Calculated properties

gas-phase reaction RhHBr2 → RhBr + HBr
functional: r2SCAN-D4//PBE0-D3(BJ)
remark: not checked against measurements; the saddle lies below the separated products; the functionals disagree widely; a ground state's spin is unsure; the program warned about an electronic state; the products need a change of spin
single-step barrier height in enthalpy at 298 K: 130.3 kJ/mol

gas-phase protolysis RhCp(CO)2 + HCOOH → Rh(HCOO)(CO)2 + CpH
functional: PBE0-D3(BJ)//ωB97X-D3(BJ)
remark: the same calculation in ωB97M-V missed its lab check on activation energies; part of the path wasn't followed, so the barrier may be higher
activation enthalpy at 298 K relative to the separated reactants on the singlet surface: 82.2 kJ/mol

gas-phase reaction Ti(MeCp)Et3 → Ti(MeCp)HEt2 + C2H4
functional: ωB97M(2)//PBE0-D3(BJ)
remark: not checked against measurements
single-step barrier height in enthalpy at 298 K: 128.1 kJ/mol

the gas-phase reaction Ru(cymene) + Si(OH)(NH2)3 → RuH(OSi(NH2)3)(cymene), second reactant: a molecular model of a silanol on nitride; surface modeled: silicon nitride; cymene: p-cymene
functional: PW6B95-D3(BJ)//ωB97X-D3(BJ) (ωB97X-V for some structures)
remark: not checked against measurements; another of the model's groups binds in the highest saddle, which may lie too low
enthalpic barrier at 298 K from infinitely separated reactants along the triplet reaction path: -15.2 kJ/mol

gas-phase reaction Si(NHEt)(NMe2)3 → Si(NH2)(NMe2)3 + C2H4
functional: ωB97M-V//PBE0-D3(BJ)
remark: not checked against measurements
single-step barrier height in enthalpy at 298 K: 288.7 kJ/mol
one-step free-energy barrier, ΔG‡, at T = 298 K and p = 1 bar: 289 kJ/mol
one-step free-energy barrier, ΔG‡, at T = 500 K and p = 1 bar: 289 kJ/mol
one-step free-energy barrier, ΔG‡, at T = 700 K and p = 1 bar: 289 kJ/mol

the gas-phase protolysis AlH(CH3)2 + N2H4 → AlH(NH2NH)(CH3) + CH4
functional: r2SCAN-D4//ωB97X-D3(BJ)
remark: the same calculation in ωB97M-V missed its lab check on activation energies
activation enthalpy at 298 K relative to the separated reactants on the singlet surface: -6.9 kJ/mol

gas-phase reaction WCl5 + Si(CH3)(OSiH3)3 → W(CH3)Cl4 + SiCl(OSiH3)3, second reactant: a molecular model of a methyl; surface modeled: a low-k organosilicate
functional: PW6B95-D3(BJ)//ωB97X-D3(BJ)
remark: not checked against measurements; strong spin-orbit coupling is left out
activation enthalpy at 298 K relative to the separated reactants on the doublet surface: 135.8 kJ/mol

gas-phase silylation WH2Cp2 + SiH4 → WH2(SiH3)Cp + CpH
functional: PBE0-D3(BJ)//ωB97X-D3(BJ)
remark: not checked against measurements; the saddle lies below the separated products; part of the path wasn't followed, so the barrier may be higher; strong spin-orbit coupling is left out
enthalpic barrier at 298 K from infinitely separated reactants along the triplet reaction path: 216.1 kJ/mol

gas-phase reaction SiMe(OMe)3 → SiHMe(OMe)2 + HCHO
functional: PBE0-D3(BJ)
remark: not checked against measurements
single-step barrier height in enthalpy at 298 K: 292.0 kJ/mol
Δ‡S (one step, 298 K, 1 bar): -22 J/(mol K)

ligand-exchange pathway from AlH(CH3)2 + Si2H6 to AlH2(CH3) + CH3SiH2SiH3 in the gas phase
functional: PBE0-D3(BJ)//ωB97X-D3(BJ)
remark: not checked against measurements
activation enthalpy at 298 K relative to the separated reactants on the singlet surface: 71.8 kJ/mol

gas-phase reaction Hf(CH3)2Cp2 + cyclo[OSiH2OSiH2] → Hf(OSiH2OSiH2(cyclo[CHCHCHCHCH]))(CH3)2Cp, second reactant: a molecular model of a siloxane ring of two Si; surface modeled: silica
functional: r2SCAN-D4//ωB97X-D3(BJ)
remark: not checked against measurements
activation enthalpy at 298 K relative to the separated reactants on the singlet surface: 58.9 kJ/mol

gas-phase reaction Ti(OtBu)4 + H2 → TiH(OtBu)3 + tBuOH
functional: PBE0-D3(BJ)
remark: not checked against measurements; the saddle lies below the separated products
single-step enthalpy barrier at 298 K from separated reactants: 140.3 kJ/mol
entropy change from separated reactants to the transition state of one step (298 K, 1 bar): -132 J/(mol K)